Simulation summary

Q: What does hybrid DFT (HSE06) give for Ir substituting for Rh in Li3RhH4 (space group Cmcm) (1 in 8)?
A: The calculated widest gap in the density of states around E_F is 0.937 eV and the calculated E_LUMO − E_HOMO is 0.937 eV.

Task: estimate the DD-r2SCANH result for Se substituting for S in MoSTe (space group Pnma) (1 in 8).
Answer: calculated widest gap in the density of states around E_F 1.222 eV and calculated E_LUMO − E_HOMO 1.222 eV

Task: estimate the DFT (LDA) result for Cd7HgS7Se (space group Cm).
Answer: calculated widest gap in the density of states around E_F 0.531 eV and calculated E_LUMO − E_HOMO 0.531 eV

Q: What does r2SCANh give for Ca incorporated on the Pt sublattice (site 3 of 3) in platinum(II) sulfide (space group P42/m) (12.5% Ca doping)?
A: The calculated widest gap in the density of states around E_F is 1.503 eV and the calculated E_LUMO − E_HOMO is 1.503 eV.
Measurements on PtS (tetragonal, B17, P42/mmc) find a band gap of 0.64 eV (polycrystal, thermal gap, p-type).

Task: estimate the hybrid DFT (HSE06) result for Zn4SSe2Te (space group R3m).
Answer: calculated widest gap in the density of states around E_F 1.342 eV and calculated E_LUMO − E_HOMO 1.342 eV

Task: estimate the DD-r2SCANH result for neutral O at an interstitial site in beryllium hydride (space group I-42d) (48 atoms per supercell).
Answer: calculated widest gap in the density of states around E_F 7.530 eV and calculated E_LUMO − E_HOMO 7.530 eV

Task: estimate the DFT (r2SCAN) result for Sr substituting for Ba in BaCu2O2 (space group I41/amd) (1 in 6).
Answer: calculated widest gap in the density of states around E_F 1.654 eV and calculated E_LUMO − E_HOMO 1.654 eV

Q: What does HISS give for neutral Sr on the Gd site in double perovskite Sr2GdRuO6 (40 atoms per supercell) (remark: not the ground state)?
A: The calculated widest gap in the density of states around E_F is 0.948 eV, the calculated E_LUMO − E_HOMO is 0.850 eV, the total spin magnetic moment of the cell is 32 μ_B and the largest local magnetic moment (spin contribution) is 6.912 μ_B.

Task: estimate the HSE06+D3(BJ) result for a neutral missing Zn atom in MgSn2ZnO4 (space group Pm) (32 atoms per supercell).
Answer: calculated widest gap in the density of states around E_F 1.282 eV and calculated E_LUMO − E_HOMO 0.628 eV

Task: estimate the hybrid DFT (HSE06) result for neutral Zn on the Ge site in Rb2ZnGe (space group Cmcm) (32 atoms per supercell) (remark: doubtful).
Answer: calculated widest gap in the density of states around E_F 0.276 eV

Task: estimate the GW (G0W0 from r2SCAN) result for Bi substituting for Te (site 2 of 2) in Mg2Cd2STe3 (space group C2) (1 in 12).
Answer: calculated widest gap in the density of states around E_F 0.858 eV and calculated E_LUMO − E_HOMO 0.858 eV

Q: What does DFT (r2SCAN) give for a neutral missing Pd atom in K3PdH5 (space group P4/mbm) (36 atoms per supercell)?
A: The calculated widest gap in the density of states around E_F is 2.728 eV and the calculated E_LUMO − E_HOMO is 0.330 eV.

Q: What does hybrid DFT (HSE06) give for Rh substituting for Zr (8-fold site) in Zr3GeO8 (space group I-42m) (1 in 6)?
A: The calculated widest gap in the density of states around E_F is 1.661 eV, the calculated E_LUMO − E_HOMO is 1.569 eV, the total spin magnetic moment of the cell is 1 μ_B and the largest local magnetic moment (spin contribution) is 0.699 μ_B.

Q: What does DFT (r2SCAN) give for Br substituting for Te (site 5 of 5) in MgHg4Te5 (space group Cm) (1 in 15)?
A: The calculated widest gap in the density of states around E_F is 0.237 eV and the calculated E_LUMO − E_HOMO is 0.000 eV.

Task: estimate the optB88-vdW result for antifluorite magnesium germanide.
Answer: calculated widest gap in the density of states around E_F 0.494 eV and calculated E_LUMO − E_HOMO 0.494 eV
As measured, it has a band gap of 0.54 eV (antifluorite, 298 K, indirect).

Q: What does DFT (r2SCAN) give for Ge incorporated on the As sublattice (site 5 of 6) in In3Ga4PAs6 (space group Cm) (5.56% Ge doping)?
A: The calculated widest gap in the density of states around E_F is 0.358 eV and the calculated E_LUMO − E_HOMO is 0.000 eV.

Q: What does r2SCAN+D3(BJ) give for Te incorporated on the Se sublattice (site 5 of 8) in ZrSn4S2Se8 (space group P3m1) (1-in-24 replacement)?
A: The calculated widest gap in the density of states around E_F is 0.573 eV and the calculated E_LUMO − E_HOMO is 0.573 eV.

Q: What does DD-r2SCANH give for F incorporated on the O sublattice (site 2 of 2) in barium nickel vanadate (space group R-3) (1-in-32 replacement)?
A: The calculated widest gap in the density of states around E_F is 2.824 eV, the calculated E_LUMO − E_HOMO is 2.824 eV, the total spin magnetic moment of the cell is 1 μ_B and the largest local magnetic moment (spin contribution) is 1.748 μ_B.

Task: estimate the hybrid DFT (HSE06) result for BaRuSbO6 (space group P312).
Answer: calculated widest gap in the density of states around E_F 1.941 eV, calculated E_LUMO − E_HOMO 1.941 eV and largest local magnetic moment (spin contribution) 2.143 μ_B

Q: What does hybrid DFT (HSE06) give for a neutral N vacancy in NaTaN2 (space group I-42d) (32-atom cell)?
A: The calculated widest gap in the density of states around E_F is 1.841 eV, the calculated E_LUMO − E_HOMO is 0.530 eV, the total spin magnetic moment of the cell is 1 μ_B and the largest local magnetic moment (spin contribution) is 0.084 μ_B.

Q: What does DFT (r2SCAN) give for Al substituting for Cu in H2CuSe2O6 (space group P21/c) (1 in 4) (remark: not the ground state; doubtful)?
A: The calculated widest gap in the density of states around E_F is 1.155 eV.

Task: estimate the optB88-vdW result for ZnS (space group P3m1).
Answer: calculated widest gap in the density of states around E_F 2.106 eV and calculated E_LUMO − E_HOMO 2.106 eV
Measurements on ZnS (zincblende, F-43m) find a band gap of 3.66 eV (300 K, direct).

Task: estimate the hybrid DFT (HSE06) result for In3Ga3Al2P8 (space group P222).
Answer: calculated widest gap in the density of states around E_F 2.121 eV and calculated E_LUMO − E_HOMO 2.121 eV

Q: What does AM05 give for Mo incorporated on the Cr sublattice in KLiCrO4 (space group I-4) (1-in-4 replacement)?
A: The calculated widest gap in the density of states around E_F is 3.095 eV and the calculated E_LUMO − E_HOMO is 3.095 eV.